Relaxed structures from a DFT study of Li on Al's site next to S on N's site in AlN (P63mc)

They can include metastable forms and reference structures, such as a clean host or a free molecule. Learned potentials proposed many of the starting structures, and made any amorphous part.

A periodic cell (Al149LiN149S, charge +1, net moment 2 μB), relaxed in DD-r2SCAN (23.6% exact exchange):
300
Lattice="15.468 0 0 -7.734 13.3956 0 0 0 14.8518" pbc="T T T"
Al -0.001 1.787 0.001
Al 3.092 1.785 0
Al 12.375 1.785 0
Al -1.546 4.463 0.002
Al 1.544 4.463 0.002
Al 7.733 4.464 0.001
Al -3.087 7.147 0.004
Al -0.001 7.145 0.004
Al 3.086 7.147 0.004
Al 6.187 7.143 0.01
Al 9.279 7.143 0.01
Al -4.633 9.829 0.006
Al -1.544 9.826 0.004
Al 1.543 9.826 0.004
Al 4.632 9.829 0.006
Al 7.733 9.833 0.007
Al -6.187 12.507 0.005
Al -3.092 12.504 0.001
Al -0.001 12.502 0
Al 3.091 12.504 0.001
Al 6.186 12.507 0.005
N -0.001 1.786 1.891
N 3.092 1.784 1.889
N 6.186 1.777 1.879
N 9.28 1.777 1.879
N 12.374 1.784 1.889
N -1.547 4.464 1.891
N 1.545 4.464 1.891
N 4.633 4.46 1.881
N 7.733 4.463 1.894
N 10.833 4.46 1.881
N -3.089 7.146 1.891
N -0.001 7.145 1.892
N 3.088 7.146 1.891
N 6.19 7.139 1.912
N 9.276 7.139 1.912
N -4.636 9.825 1.893
N -1.546 9.823 1.893
N 1.545 9.823 1.893
N 4.635 9.825 1.893
N 7.733 9.829 1.892
N -6.188 12.503 1.893
N -3.093 12.501 1.889
N -0.001 12.5 1.889
N 3.092 12.501 1.889
N 6.187 12.503 1.893
Al 1.546 0.894 2.475
Al 4.639 0.89 2.472
Al 7.733 0.89 2.473
Al 10.827 0.89 2.472
Al 13.921 0.894 2.475
Al -0.001 3.57 2.476
Al 3.089 3.567 2.475
Al 6.176 3.559 2.458
Al 9.29 3.559 2.458
Al 12.378 3.567 2.475
Al -1.544 6.248 2.474
Al 1.542 6.248 2.474
Al 4.625 6.241 2.458
Al 7.733 6.235 2.486
Al 10.842 6.241 2.458
Al -3.09 8.931 2.476
Al -0.001 8.931 2.476
Al 3.089 8.931 2.476
Al 6.184 8.943 2.46
Al 9.282 8.943 2.46
Al -4.639 11.614 2.475
Al -1.546 11.61 2.475
Al 1.545 11.61 2.475
Al 4.638 11.614 2.475
Al 7.733 11.616 2.478
N 6.162 3.551 4.332
N 9.305 3.551 4.332
N 4.624 6.241 4.349
N 10.842 6.241 4.349
N 1.544 0.892 4.365
N 4.634 0.886 4.36
N 7.733 0.89 4.363
N 10.833 0.886 4.36
N 13.922 0.892 4.365
N -0.001 3.57 4.366
N 3.089 3.569 4.366
N 12.378 3.569 4.366
N -1.544 6.248 4.365
N 1.543 6.248 4.365
N 7.733 6.234 4.423
N -3.095 8.928 4.368
N -0.001 8.929 4.367
N 3.093 8.928 4.368
N 6.186 8.943 4.352
N 9.281 8.943 4.352
N -4.642 11.611 4.364
N -1.548 11.607 4.365
N 1.546 11.607 4.365
N 4.641 11.611 4.364
N 7.733 11.61 4.371
Al 6.16 7.153 4.847
Al 9.307 7.153 4.847
Al -0.001 1.785 4.948
Al 3.092 1.782 4.947
Al 6.18 1.774 4.949
Al 9.286 1.774 4.949
Al 12.374 1.782 4.947
Al 7.733 4.374 4.929
Al -1.546 4.461 4.949
Al 1.544 4.461 4.949
Al 4.639 4.453 4.944
Al 10.828 4.453 4.944
Al -3.084 7.142 4.944
Al -0.001 7.144 4.946
Al 3.082 7.142 4.944
Al -4.634 9.831 4.944
Al -1.545 9.824 4.95
Al 1.544 9.824 4.95
Al 4.632 9.831 4.944
Al 7.733 9.829 4.947
Al -6.186 12.506 4.949
Al -3.093 12.501 4.946
Al -0.001 12.501 4.949
Al 3.092 12.501 4.946
Al 6.185 12.506 4.949
N 7.733 4.281 6.746
N -0.001 1.785 6.84
N 3.089 1.78 6.839
N 6.167 1.75 6.837
N 9.3 1.75 6.837
N 12.378 1.78 6.839
N -1.547 4.462 6.842
N 1.546 4.462 6.842
N 4.639 4.457 6.842
N 10.828 4.457 6.842
Li 7.733 6.145 6.752
N -3.077 7.145 6.839
N -0.001 7.146 6.837
N 3.076 7.145 6.839
N 5.971 7.275 6.758
N 9.495 7.275 6.758
N -4.629 9.84 6.839
N -1.546 9.822 6.841
N 1.545 9.822 6.841
N 4.627 9.84 6.839
N -6.187 12.504 6.842
N -3.094 12.496 6.836
N -0.001 12.494 6.839
N 3.093 12.496 6.836
N 6.186 12.504 6.842
N 7.733 9.829 6.851
Al 1.544 0.896 7.425
Al 4.632 0.882 7.422
Al 7.733 0.888 7.413
Al 10.834 0.882 7.422
Al 13.923 0.896 7.425
Al 6.205 3.548 7.399
Al 9.261 3.548 7.399
Al -0.001 3.568 7.425
Al 3.089 3.56 7.424
Al 12.377 3.56 7.424
Al -1.532 6.245 7.423
Al 1.531 6.245 7.423
Al -3.087 8.934 7.426
Al -0.001 8.931 7.423
Al 3.085 8.934 7.426
Al -4.634 11.627 7.425
Al -1.546 11.61 7.422
Al 1.545 11.61 7.422
Al 4.632 11.627 7.425
Al 7.733 11.631 7.43
Al 4.572 6.211 7.451
Al 10.895 6.211 7.451
Al 6.173 9.012 7.458
Al 9.294 9.012 7.458
S 7.733 6.309 9.01
N 1.543 0.896 9.316
N 4.626 0.883 9.315
N 7.733 0.888 9.314
N 10.84 0.883 9.315
N 13.924 0.896 9.316
N 6.16 3.532 9.312
N 9.306 3.532 9.312
N -0.001 3.57 9.315
N 3.089 3.571 9.317
N 12.377 3.571 9.317
N -1.532 6.248 9.314
N 1.531 6.248 9.314
N 4.586 6.254 9.331
N 10.881 6.254 9.331
N -3.09 8.935 9.322
N -0.001 8.93 9.316
N 3.089 8.935 9.322
N 6.156 8.995 9.336
N 9.31 8.995 9.336
N -4.636 11.63 9.316
N -1.548 11.61 9.316
N 1.547 11.61 9.316
N 4.634 11.63 9.316
N 7.733 11.619 9.321
Al -0.001 1.788 9.902
Al 3.088 1.784 9.901
Al 6.17 1.752 9.896
Al 9.297 1.752 9.896
Al 12.378 1.784 9.901
Al 7.733 4.262 9.927
Al -1.543 4.462 9.901
Al 1.542 4.462 9.901
Al 4.632 4.453 9.909
Al 10.834 4.453 9.909
Al -0.001 7.147 9.905
Al -3.044 7.151 9.914
Al 3.043 7.151 9.914
Al -1.539 9.83 9.903
Al 1.538 9.83 9.903
Al 7.733 9.849 9.93
Al -4.606 9.872 9.918
Al 4.604 9.872 9.918
Al -6.186 12.514 9.905
Al -3.09 12.507 9.905
Al -0.001 12.499 9.898
Al 3.088 12.507 9.905
Al 6.185 12.514 9.905
Al 5.988 7.27 9.972
Al 9.479 7.27 9.972
N -0.001 1.787 11.793
N 3.092 1.787 11.791
N 6.186 1.784 11.789
N 9.281 1.784 11.789
N 12.374 1.787 11.791
N -1.546 4.467 11.791
N 1.545 4.467 11.791
N 4.639 4.468 11.798
N 7.733 4.462 11.784
N 10.827 4.468 11.798
N -3.088 7.148 11.8
N -0.001 7.147 11.794
N 3.087 7.148 11.8
N 6.169 7.159 11.811
N 9.297 7.159 11.811
N -4.635 9.83 11.804
N -1.545 9.825 11.793
N 1.544 9.825 11.793
N 4.634 9.83 11.804
N 7.733 9.827 11.812
N -6.187 12.504 11.795
N -3.092 12.503 11.794
N -0.001 12.501 11.789
N 3.091 12.503 11.794
N 6.185 12.504 11.795
Al 1.545 0.896 12.379
Al 4.637 0.893 12.378
Al 7.733 0.889 12.373
Al 10.829 0.893 12.378
Al 13.921 0.896 12.379
Al -0.001 3.572 12.378
Al 3.087 3.57 12.377
Al 6.177 3.565 12.384
Al 9.289 3.565 12.384
Al 12.379 3.57 12.377
Al -1.541 6.249 12.384
Al 1.539 6.249 12.384
Al 4.622 6.246 12.4
Al 10.845 6.246 12.4
Al 7.733 6.255 12.368
Al -3.086 8.936 12.386
Al -0.001 8.932 12.381
Al 3.085 8.936 12.386
Al 6.181 8.952 12.407
Al 9.286 8.952 12.407
Al -4.638 11.62 12.386
Al -1.545 11.611 12.379
Al 1.544 11.611 12.379
Al 4.637 11.62 12.386
Al 7.733 11.622 12.385
N 1.546 0.894 14.268
N 4.638 0.893 14.265
N 7.733 0.891 14.261
N 10.829 0.893 14.265
N 13.921 0.894 14.268
N -0.001 3.572 14.267
N 3.09 3.571 14.264
N 6.187 3.572 14.268
N 9.279 3.572 14.268
N 12.376 3.571 14.264
N -1.546 6.25 14.27
N 1.545 6.25 14.27
N 4.639 6.253 14.281
N 7.733 6.253 14.261
N 10.828 6.253 14.281
N -3.092 8.932 14.272
N -0.001 8.93 14.27
N 3.091 8.932 14.272
N 6.185 8.932 14.287
N 9.281 8.932 14.287
N -4.642 11.612 14.272
N -1.547 11.609 14.268
N 1.546 11.609 14.268
N 4.64 11.612 14.272
N 7.733 11.613 14.272
Al 6.187 1.779 14.847
Al 9.279 1.779 14.847
Al 4.634 4.46 14.85
Al 10.832 4.46 14.85

A periodic cell (Al149LiN149S, net moment 1 μB), relaxed in DD-r2SCAN (23.6% exact exchange):
300
Lattice="15.468 0 0 -7.734 13.3956 0 0 0 14.8518" pbc="T T T"
Al -0.001 1.787 0
Al 3.089 1.784 0.003
Al 6.183 1.775 0.011
Al 9.28 1.776 0.008
Al 12.375 1.785 0.001
Al 1.542 4.464 0.003
Al 4.628 4.459 0.016
Al 7.729 4.455 0.012
Al 10.832 4.458 0.001
Al -0.003 7.145 0
Al 3.081 7.147 0.011
Al 6.175 7.147 0.012
Al 1.542 9.824 0.003
Al 4.631 9.829 0.008
Al 7.729 9.833 0.001
Al -3.095 12.501 0
Al -0.002 12.5 0.003
Al 3.091 12.502 0.004
Al 6.186 12.505 0.001
N 0 1.787 1.89
N 3.092 1.786 1.893
N 6.186 1.781 1.897
N 9.28 1.781 1.893
N 12.374 1.786 1.89
N -1.546 4.465 1.886
N 1.545 4.465 1.893
N 4.634 4.463 1.899
N 7.732 4.465 1.902
N 10.831 4.463 1.884
N -3.091 7.146 1.878
N -0.001 7.145 1.889
N 3.088 7.147 1.897
N 6.185 7.144 1.902
N 9.279 7.144 1.883
N -4.638 9.826 1.878
N -1.546 9.825 1.885
N 1.545 9.824 1.892
N 4.634 9.827 1.893
N 7.733 9.829 1.884
N -6.188 12.504 1.886
N -3.094 12.503 1.889
N -0.001 12.502 1.892
N 3.092 12.503 1.893
N 6.186 12.504 1.89
Al 1.545 0.893 2.477
Al 4.637 0.89 2.479
Al 7.734 0.889 2.48
Al 10.829 0.892 2.477
Al 13.921 0.894 2.476
Al -0.002 3.572 2.477
Al 3.088 3.57 2.482
Al 6.181 3.567 2.474
Al 9.287 3.567 2.468
Al 12.377 3.572 2.475
Al 4.632 6.25 2.474
Al -1.547 6.251 2.471
Al 1.542 6.251 2.479
Al 7.736 6.253 2.48
Al 10.835 6.25 2.46
Al -3.093 8.932 2.467
Al -0.002 8.931 2.474
Al 3.089 8.933 2.48
Al 6.186 8.94 2.468
Al 9.283 8.938 2.46
Al -4.642 11.611 2.471
Al -1.548 11.609 2.474
Al 1.545 11.61 2.477
Al 4.64 11.613 2.477
Al 7.734 11.614 2.475
N 10.842 6.249 4.34
N 9.285 8.946 4.34
N 1.547 0.894 4.366
N 4.639 0.894 4.367
N 7.734 0.893 4.368
N 10.83 0.893 4.365
N 13.922 0.894 4.364
N 0 3.573 4.366
N 3.093 3.573 4.372
N 6.181 3.568 4.361
N 9.289 3.566 4.352
N 12.377 3.572 4.362
N 4.632 6.249 4.361
N -1.542 6.25 4.358
N 1.546 6.251 4.367
N 7.74 6.256 4.385
N -3.091 8.933 4.353
N 0 8.932 4.363
N 3.093 8.932 4.368
N 6.185 8.942 4.352
N -4.64 11.615 4.358
N -1.546 11.61 4.363
N 1.546 11.61 4.366
N 4.64 11.613 4.365
N 7.735 11.614 4.362
Al 9.285 1.783 4.949
Al 7.739 4.441 4.915
Al 10.832 4.468 4.947
Al -3.087 7.147 4.946
Al -0.001 7.146 4.949
Al 6.168 7.162 4.915
Al 9.32 7.168 4.914
Al -4.635 9.829 4.946
Al -1.548 9.824 4.949
Al 4.639 9.83 4.949
Al 7.738 9.827 4.947
Al -3.094 12.502 4.949
Al 3.093 12.503 4.949
Al 0 1.787 4.952
Al 3.092 1.785 4.953
Al 6.186 1.782 4.951
Al 12.376 1.788 4.951
Al -1.547 4.467 4.952
Al 1.545 4.466 4.953
Al 4.639 4.465 4.952
Al 3.089 7.147 4.951
Al 1.545 9.825 4.951
Al -6.186 12.503 4.952
Al -0.001 12.501 4.951
Al 6.189 12.505 4.951
N 0.001 1.788 6.841
N 3.095 1.789 6.844
N 6.189 1.787 6.842
N 9.282 1.781 6.839
N 12.375 1.786 6.838
N 7.739 4.447 6.805
N -1.546 4.467 6.842
N 1.549 4.466 6.844
N 4.647 4.47 6.849
N 10.825 4.461 6.83
N 0.006 7.148 6.836
N 3.094 7.147 6.842
N -3.077 7.153 6.824
N 6.173 7.159 6.805
N 9.326 7.172 6.786
N -4.625 9.835 6.824
N -1.541 9.828 6.838
N 1.547 9.825 6.841
N 4.636 9.828 6.839
N 7.729 9.825 6.83
N -6.186 12.504 6.841
N -3.089 12.507 6.836
N 0.001 12.503 6.841
N 3.092 12.503 6.838
N 6.187 12.505 6.838
Al 7.763 6.269 7.157
Al 1.546 0.893 7.427
Al 4.64 0.892 7.423
Al 7.736 0.891 7.425
Al 10.832 0.891 7.421
Al 13.922 0.894 7.425
Al -0.001 3.573 7.427
Al 3.095 3.574 7.429
Al 6.192 3.57 7.422
Al 9.291 3.567 7.421
Al 12.373 3.575 7.431
Al -1.543 6.255 7.427
Al 1.545 6.253 7.423
Al 4.641 6.258 7.422
Al -3.092 8.932 7.422
Al -0.001 8.931 7.424
Al 3.092 8.935 7.425
Al 6.187 8.943 7.421
Al -4.636 11.612 7.427
Al -1.547 11.61 7.424
Al 1.547 11.611 7.424
Al 4.64 11.616 7.421
Al 7.734 11.608 7.431
Al 10.85 6.254 7.457
Al 9.294 8.95 7.457
N 1.546 0.9 9.317
N 4.636 0.892 9.314
N 7.735 0.886 9.321
N 10.838 0.877 9.313
N 13.923 0.895 9.315
N 6.172 3.534 9.322
N 9.303 3.517 9.319
N 12.389 3.543 9.319
N 0.005 3.57 9.317
N 3.097 3.575 9.321
N 1.543 6.249 9.314
N 10.988 6.18 9.286
N -1.499 6.25 9.314
N 4.599 6.259 9.322
N -3.083 8.938 9.316
N 0.004 8.934 9.316
N 3.087 8.936 9.321
N 6.149 8.979 9.319
N 9.298 9.106 9.286
N -1.542 11.613 9.316
N 1.547 11.61 9.317
N 4.631 11.628 9.313
N 7.716 11.638 9.319
N -4.618 11.653 9.314
S 7.862 6.326 9.402
Al 9.303 1.745 9.904
Al -0.001 1.786 9.898
Al 3.091 1.785 9.899
Al 6.172 1.751 9.904
Al 12.38 1.778 9.9
Al -1.547 4.465 9.891
Al 1.544 4.465 9.899
Al 4.639 4.465 9.91
Al 10.847 4.475 9.887
Al -3.058 7.131 9.88
Al 0.01 7.149 9.901
Al 3.055 7.15 9.904
Li 9.684 7.378 9.895
Al -1.546 9.825 9.897
Al 1.54 9.829 9.902
Al 7.751 9.837 9.887
Al -4.635 9.862 9.88
Al 4.615 9.865 9.904
Al -6.188 12.504 9.891
Al -3.086 12.51 9.901
Al 0 12.496 9.902
Al 3.09 12.502 9.902
Al 6.182 12.513 9.9
Al 7.744 4.232 9.991
Al 5.989 7.271 9.991
N -0.002 1.786 11.792
N 3.093 1.785 11.793
N 6.182 1.775 11.797
N 9.281 1.774 11.798
N 12.373 1.777 11.794
N 7.721 4.413 11.845
N 10.826 4.444 11.796
N -1.547 4.464 11.789
N 1.545 4.466 11.793
N 4.638 4.465 11.804
N -3.079 7.146 11.79
N 0.005 7.149 11.794
N 3.081 7.147 11.797
N 6.135 7.16 11.845
N -4.632 9.837 11.79
N -1.544 9.826 11.791
N 1.544 9.826 11.794
N 4.629 9.831 11.798
N 7.714 9.834 11.796
N -6.189 12.504 11.789
N -3.088 12.506 11.794
N 0 12.5 11.794
N 3.089 12.501 11.794
N 6.178 12.508 11.794
N 9.271 7.14 12.035
Al 1.544 0.893 12.373
Al 4.634 0.887 12.382
Al 7.732 0.885 12.382
Al 10.83 0.886 12.382
Al 13.921 0.894 12.378
Al 6.161 3.544 12.412
Al -0.002 3.571 12.373
Al 3.085 3.568 12.379
Al 9.296 3.551 12.406
Al 12.381 3.56 12.37
Al 1.538 6.25 12.382
Al 4.602 6.244 12.412
Al 7.666 6.213 12.388
Al 10.889 6.21 12.371
Al -1.537 6.251 12.371
Al -3.092 8.932 12.366
Al -0.002 8.932 12.377
Al 3.085 8.934 12.382
Al 6.175 8.955 12.406
Al 9.275 9.006 12.371
Al -4.637 11.62 12.371
Al -1.547 11.608 12.377
Al 1.544 11.609 12.38
Al 4.635 11.617 12.382
Al 7.726 11.623 12.37
N 1.545 0.894 14.265
N 4.636 0.892 14.271
N 7.731 0.891 14.272
N 10.827 0.891 14.271
N 13.921 0.894 14.268
N -0.001 3.571 14.265
N 3.088 3.57 14.27
N 6.175 3.564 14.291
N 9.281 3.565 14.286
N 12.376 3.569 14.263
N -1.546 6.25 14.263
N 1.543 6.25 14.271
N 4.627 6.246 14.291
N 7.716 6.242 14.276
N 10.828 6.247 14.263
N -3.093 8.932 14.26
N -0.001 8.93 14.267
N 3.089 8.93 14.271
N 6.18 8.935 14.286
N 9.277 8.934 14.263
N -4.642 11.613 14.263
N -1.548 11.61 14.267
N 1.545 11.61 14.27
N 4.638 11.612 14.271
N 7.731 11.614 14.263
Al -1.547 4.464 14.848
Al -3.088 7.149 14.843
Al 9.275 7.142 14.842
Al -4.635 9.827 14.843
Al -1.548 9.824 14.848
Al -6.189 12.505 14.848

A periodic cell (Al149LiN149S, charge -1), relaxed in DD-r2SCAN (23.6% exact exchange):
300
Lattice="15.468 0 0 -7.734 13.3956 0 0 0 14.8518" pbc="T T T"
Al -0.001 1.787 0
Al 3.09 1.785 0.002
Al 6.184 1.778 0.008
Al 9.281 1.78 0.004
Al 12.376 1.785 0.001
Al 1.543 4.464 0.002
Al 4.631 4.461 0.01
Al 7.729 4.463 0.005
Al 10.838 4.461 0.002
Al -0.001 7.145 0
Al 3.084 7.147 0.008
Al 6.182 7.143 0.005
Al 1.543 9.824 0.002
Al 4.635 9.828 0.004
Al 7.735 9.836 0.002
Al -3.095 12.503 0
Al -0.002 12.501 0.002
Al 3.092 12.503 0.004
Al 6.187 12.506 0.001
N 0 1.787 1.892
N 3.092 1.786 1.894
N 6.185 1.779 1.895
N 9.28 1.777 1.891
N 12.375 1.784 1.892
N -1.545 4.464 1.888
N 1.545 4.465 1.894
N 4.633 4.462 1.895
N 7.731 4.459 1.9
N 10.833 4.455 1.887
N -3.082 7.15 1.884
N 0.002 7.146 1.891
N 3.086 7.148 1.895
N 6.18 7.147 1.9
N 9.28 7.145 1.86
N -4.631 9.832 1.884
N -1.543 9.827 1.887
N 1.545 9.825 1.893
N 4.631 9.829 1.891
N 7.727 9.835 1.887
N -6.188 12.506 1.888
N -3.092 12.505 1.891
N 0 12.501 1.893
N 3.091 12.502 1.893
N 6.185 12.506 1.892
Al 10.831 6.253 2.437
Al 9.283 8.934 2.437
Al 1.545 0.892 2.478
Al 4.637 0.891 2.478
Al 7.734 0.89 2.478
Al 10.829 0.892 2.477
Al 13.921 0.894 2.477
Al -0.003 3.572 2.478
Al 3.089 3.57 2.481
Al 6.181 3.567 2.468
Al 9.288 3.566 2.462
Al 12.377 3.571 2.475
Al 4.632 6.25 2.468
Al -1.547 6.252 2.472
Al 1.542 6.251 2.478
Al 7.741 6.257 2.456
Al -3.092 8.933 2.467
Al -0.002 8.931 2.475
Al 3.09 8.933 2.478
Al 6.185 8.941 2.462
Al -4.641 11.611 2.472
Al -1.548 11.609 2.475
Al 1.545 11.61 2.477
Al 4.64 11.613 2.477
Al 7.734 11.614 2.475
N 9.29 3.561 4.345
N 10.842 6.247 4.324
N 6.181 8.945 4.345
N 9.284 8.947 4.324
N 1.546 0.894 4.368
N 4.637 0.892 4.368
N 7.733 0.892 4.367
N 10.83 0.891 4.366
N 13.921 0.894 4.367
N -0.001 3.572 4.368
N 3.091 3.571 4.371
N 6.175 3.564 4.353
N 12.379 3.57 4.363
N -1.542 6.249 4.36
N 4.626 6.247 4.353
N 1.544 6.25 4.368
N 7.736 6.254 4.369
N -3.09 8.933 4.352
N 0 8.931 4.365
N 3.091 8.932 4.367
N -4.641 11.617 4.36
N -1.547 11.61 4.365
N 1.546 11.61 4.367
N 4.639 11.614 4.366
N 7.734 11.616 4.363
Al 9.284 1.784 4.949
Al 7.737 4.438 4.898
Al 4.639 4.465 4.949
Al 10.829 4.471 4.939
Al -3.092 7.146 4.94
Al 6.165 7.162 4.898
Al 9.318 7.167 4.895
Al -4.639 9.826 4.94
Al 4.639 9.829 4.949
Al 7.739 9.824 4.939
Al -0.001 1.786 4.954
Al 3.091 1.785 4.955
Al 6.184 1.782 4.95
Al 12.375 1.789 4.953
Al -1.549 4.467 4.954
Al 1.543 4.465 4.955
Al -0.004 7.145 4.952
Al 3.088 7.146 4.95
Al -1.551 9.822 4.951
Al 1.544 9.824 4.953
Al -6.187 12.501 4.954
Al -3.096 12.5 4.952
Al -0.002 12.501 4.953
Al 3.093 12.503 4.951
Al 6.189 12.503 4.953
N 0 1.787 6.843
N 3.093 1.788 6.845
N 6.187 1.783 6.841
N 9.281 1.78 6.838
N 12.374 1.786 6.841
N 7.735 4.436 6.781
N -1.549 4.466 6.843
N 1.547 4.465 6.845
N 4.645 4.469 6.846
N 10.821 4.462 6.821
N 0.002 7.146 6.838
N 3.09 7.147 6.841
N -3.082 7.152 6.817
N 6.162 7.161 6.781
N 9.321 7.168 6.76
N -4.629 9.831 6.817
N -1.543 9.826 6.839
N 1.545 9.825 6.842
N 4.634 9.828 6.838
N 7.727 9.821 6.821
N -6.188 12.502 6.843
N -3.092 12.504 6.838
N -0.001 12.502 6.842
N 3.091 12.502 6.839
N 6.187 12.504 6.841
Al 7.754 6.264 7.125
Al 1.545 0.89 7.43
Al 4.638 0.889 7.426
Al 7.735 0.891 7.426
Al 10.83 0.892 7.424
Al 13.92 0.893 7.429
Al -0.005 3.573 7.43
Al 3.094 3.573 7.43
Al 6.194 3.571 7.42
Al 9.287 3.571 7.418
Al 12.365 3.579 7.434
Al -1.554 6.257 7.431
Al 1.542 6.253 7.426
Al 4.642 6.259 7.42
Al -3.099 8.928 7.424
Al -0.004 8.93 7.427
Al 3.092 8.934 7.426
Al 6.189 8.938 7.418
Al -4.64 11.602 7.431
Al -1.55 11.608 7.427
Al 1.546 11.61 7.426
Al 4.64 11.614 7.424
Al 7.735 11.599 7.434
Al 10.836 6.259 7.459
Al 9.291 8.935 7.459
N 1.545 0.897 9.319
N 4.635 0.889 9.316
N 7.734 0.885 9.322
N 10.837 0.877 9.315
N 13.922 0.894 9.318
N 6.171 3.531 9.318
N 9.301 3.518 9.314
N 12.384 3.546 9.321
N 0.002 3.57 9.319
N 3.096 3.574 9.322
N 1.54 6.25 9.316
N 10.974 6.185 9.275
N -1.508 6.253 9.317
N 4.596 6.259 9.318
S 7.843 6.315 9.331
N -3.084 8.937 9.315
N 0.003 8.934 9.318
N 3.086 8.936 9.322
N 6.149 8.976 9.314
N 9.296 9.092 9.275
N -4.621 11.644 9.317
N -1.543 11.612 9.318
N 1.546 11.61 9.318
N 4.63 11.627 9.315
N 7.715 11.632 9.321
Al -0.002 1.786 9.901
Al 3.09 1.784 9.901
Al 6.172 1.753 9.906
Al 9.302 1.752 9.905
Al 12.378 1.782 9.904
Al -1.553 4.469 9.895
Al 1.543 4.465 9.901
Al 4.642 4.467 9.908
Al 10.838 4.491 9.899
Al -3.083 7.129 9.891
Al 0.002 7.148 9.904
Al 3.056 7.149 9.906
Al -4.649 9.842 9.891
Al -1.552 9.821 9.901
Al 1.539 9.827 9.904
Al 7.761 9.821 9.899
Al 4.62 9.86 9.905
Al -6.188 12.496 9.895
Al -3.091 12.504 9.904
Al -0.001 12.496 9.904
Al 3.091 12.502 9.905
Al 6.185 12.509 9.904
Al 7.744 4.249 9.988
Al 6.004 7.262 9.988
Li 9.617 7.34 10.063
N -0.001 1.786 11.794
N 3.093 1.786 11.794
N 6.183 1.779 11.798
N 9.282 1.777 11.799
N 12.374 1.78 11.797
N 7.726 4.425 11.839
N -1.545 4.464 11.792
N 1.546 4.466 11.794
N 4.639 4.465 11.802
N 10.827 4.453 11.803
N -3.082 7.145 11.797
N 0.004 7.147 11.797
N 3.085 7.145 11.798
N 6.148 7.159 11.839
N -4.635 9.835 11.797
N -1.544 9.826 11.794
N 1.544 9.825 11.796
N 4.632 9.83 11.799
N 7.723 9.831 11.803
N -6.188 12.506 11.792
N -3.09 12.507 11.797
N 0 12.501 11.796
N 3.09 12.501 11.796
N 6.181 12.507 11.797
N 9.292 7.152 12.006
Al 1.544 0.891 12.374
Al 4.635 0.889 12.382
Al 7.733 0.889 12.381
Al 10.831 0.89 12.382
Al 13.921 0.894 12.379
Al -0.004 3.573 12.374
Al 3.088 3.57 12.378
Al 6.173 3.559 12.407
Al 9.297 3.565 12.402
Al 12.373 3.572 12.372
Al 4.622 6.247 12.407
Al -1.549 6.253 12.373
Al 1.54 6.251 12.382
Al 7.752 6.263 12.374
Al 10.822 6.256 12.384
Al -3.101 8.927 12.368
Al -0.004 8.931 12.377
Al 3.089 8.933 12.381
Al 6.189 8.95 12.402
Al 9.281 8.925 12.384
Al -4.641 11.608 12.373
Al -1.549 11.607 12.377
Al 1.545 11.609 12.38
Al 4.639 11.615 12.382
Al 7.733 11.61 12.372
N 1.546 0.896 14.267
N 4.637 0.894 14.272
N 7.732 0.89 14.271
N 10.828 0.89 14.272
N 13.922 0.894 14.27
N 0.001 3.571 14.267
N 3.089 3.57 14.269
N 6.175 3.562 14.289
N 9.282 3.565 14.287
N 12.382 3.564 14.267
N -1.537 6.249 14.267
N 1.545 6.25 14.272
N 4.625 6.247 14.289
N 7.702 6.234 14.287
N 10.858 6.233 14.295
N -3.091 8.933 14.266
N 0.001 8.931 14.269
N 3.089 8.931 14.271
N 6.181 8.937 14.287
N 9.279 8.967 14.295
N -4.638 11.621 14.267
N -1.547 11.611 14.269
N 1.546 11.61 14.271
N 4.637 11.613 14.272
N 7.729 11.622 14.267
Al -1.547 4.465 14.848
Al -3.086 7.144 14.847
Al 9.282 7.146 14.776
Al -4.637 9.832 14.847
Al -1.549 9.823 14.848
Al -6.188 12.504 14.848
